| Crystal | Space group | Functional | Remark | Heat of formation [eV atom⁻¹] |
|---|---|---|---|---|
| NbSnPt₂S₈ | C2/m, #12 | HSE06 | doubtful: it includes the strain energy of another functional's geometry | -0.56 |
| K₂Cd₂STeSe | Cm, #8 | MACE-MPA-0 (machine-learned potential) | - | -0.85 |